Calculated properties

| Formula | Space group | Case | Method | Remark | Result |
|---|---|---|---|---|---|
| gas-phase conversion of NbCl$_{5}$ to Nb(PH$_{2}$)Cl$_{4}$ via protonolysis by PH$_{3}$ with release of HCl | - | - | transition-state theory with Eckart tunneling on ωB97M-V//ωB97X-D3(BJ) | this method missed its lab check on rates | log10 of the per-collision reaction probability at 100 °C in the high-pressure limit -16.3; log10 of the per-collision reaction probability at 200 °C in the high-pressure limit -13.7; log10 of the per-collision reaction probability at 300 °C in the high-pressure limit -12.0; log10 of the per-collision reaction probability at 400 °C in the high-pressure limit -10.8 |
| AsH$_{3}$ adsorbed on bare wurtzite-phase ZnO(10$\bar{1}$0) | - | adsorbed as the whole molecule, 0.75 per square nanometre | RPBE-D3//r²SCAN+rVV10 | not checked against measurements | adsorbate binding energy E$_{b}$ (more negative = stronger binding) -0.83 eV |
| HfZrO4 | Pc | Al on Zr's site next to Ti on Hf's site, polar orthorhombic phase, Hf and Zr in alternate (001) planes, charge 0, spin 1/2, about C1 symmetry, nucleus: O with 1 Ti at 1.96 Å and 2 Zr at 2.03 to 2.28 Å, 2.7 Å from the atom with the most spin | PBEsol on HSE06 geometries | a lower, rearranged state exists | isotropic ¹⁷O hyperfine constant A$_{iso}$ -4.96 MHz; ¹⁷O dipolar hyperfine coupling T (A∥ = a$_{iso}$ + 2T) -11.5 MHz; ¹⁷O NQCC 1.81 MHz; Voronoi spin population of the atom 0.072 electrons |
| Ga-Zn-O in the amorphous phase (Ga:Zn at. ratio 5:1) | - | O atom (bonded to 2 Ga and 1 Zn; 2.85 Å from the defect) at an O vacancy holding one H (charge +1; as H on metal; the missing O was bonded to 3 Ga; nearest metals Ga at 1.9 Å, Ga at 2.0 Å, Ga at 2.1 Å, Ga at 3.0 Å and Ga at 3.5 Å) | r2SCAN | not checked against measurements; a learned potential made the glass; without the cell's charged background, about 0.2 eV higher per unit of positive charge; with the core hole its sign may differ | O 1s BE shift (initial state only) vs. mean O BE of the defect-free film -0.45 eV; initial-state contribution to the O 1s binding energy shift, referenced to the same atom with no defect present 0.06 eV |
| Si-site vacancy close to the interface of a HfO$_{2}$/SiO$_{2}$ bilayer on Si(110) | - | 0.8 Å into the Si from interface 1, the upper (110) face of Si against SiO2, at a site bonded to 1 O + 3 Si | HSE06 | one site in one model | net spin moment of the cell at charge +1 1 μB; shortest O-Si internuclear distance across the vacancy with the defect in charge state +1 1.64 Å; Hirshfeld spin on the main spin-bearing atom, Si, q = +1 0.52 μB |
| wurtzite GaN | P63mc | Fe on Ga's site next to Mg on Ga's site, charge 0, spin 2, about Cs symmetry, nucleus: N with 1 Fe at 1.93 Å and 3 Ga at 1.96 to 1.98 Å, 1.93 Å from the atom with the most spin | DD-PBE0 on HSE06 geometries | the sign means little, as η is near 1 | ¹⁴N nuclear quadrupole coupling constant -0.66 MHz |
| stibnite antimony(III) sulfide | - | interstitial P atom | DD-RSH-CAM | a lower state may be missing; this method missed its lab check | maximum stable charge state 5 e |
| intermediate in the aqueous cleavage of the Si-C bond of Si(OH)2-CH2 in the ring Si(OH)2CH2(SiH2CH2)2 (a cluster model of SiC or SiCO) by HF | - | 3 further explicit waters, etchant at 1 mol/L, associative path; at this point: adduct | ωB97M-V/SMD//B3LYP-D4 | - | Wiberg bond order between the central Si and the leaving C 0.76; partial charge on the central Si from IAO population analysis 1.71 e; IAO partial charge of the leaving carbon atom -1.10 e; WBI of the newly formed Si–F bond 0.43 |
| TiN(111) with a mixed O/OH termination (O:OH = 2:1) filling all sites of the next N layer | - | F atom (in C4HF5, which has no bond to the surface; bonded to C; F-C 1.32 Å; one of 4 alike) of reacted hexafluorobutadiene (split into C4HF5 (with H from the slab, with no bond to the surface) and HF (with H from the slab, with no bond to the surface)), surface concentration Γ = 1.08 nm⁻² | RPBE ΔSCF on r²SCAN+rVV10 geometries | not checked against measurements; an idealized termination; other products may be lower | ΔE$_{B}$(F 1s) + Φ(adsorbate-free surface), relative to gaseous C$_{4}$F$_{6}$ F bonded to C at 1.31 Å -3.62 eV |
| Ge-Se bond oxidation in an aqueous medium with H$_{2}$O$_{2}$ as the oxidizing agent (GeSe represented by a GeH$_{2}$(OH)-SeGeH$_{3}$ cluster) | - | reactants plus 3 explicit H2O, etchant conc. 1 M, multistep oxidative route | ωB97M-V/SMD//B3LYP-D4 | this method missed its lab check; the change with temperature is unreliable; B3LYP-D4 and ωB97M-V disagree, so the saddle may be misplaced; probably too high, as this functional overestimates saddles with a long O-O bond | Gibbs energy of activation at 80 °C taken as the largest increase from the reactants or any preceding minimum 153.3 kJ mol⁻¹; log10 of the Eyring rate constant per bond (s⁻¹) at 80 °C and 1 M etchant -9.8 |
| amorphous SiO2 with 4.1 F per nm² | - | etch step (*O)SiF3 + H(g) → *O• + SiHF3(g) (H• breaking the last Si-O back bond, from the Si side; once the site has reacted with 2 HF), at a site where one Si atom starts bonded to F at 1.56, F at 1.57, F at 1.57, O at 1.60 Å, 1.45 nm² cell | ωB97M-V//r²SCAN+rVV10 with a CCSD(T) cluster correction | not checked against measurements; one patch of a glass that a learned potential made; one site of one small amorphous model; the surface is metastable, as it has a lower form | E$_{ads}$ before reaction (negative = bound) 0.01 eV |
| the aqueous cleavage of the Si-O bond of Si(OH)3-OH by HF2⁻ | - | 6 further explicit waters, etchant at 1 mol/L, associative path | ωB97M-V/SMD//B3LYP-D4 | this method missed its lab check; the change with temperature is unreliable | Gibbs energy of activation at 80 °C taken as the largest increase from the reactants or any preceding minimum 64.3 kJ mol⁻¹; log10 of the Eyring rate constant per bond (s⁻¹) at 80 °C and 1 M etchant 3.4 |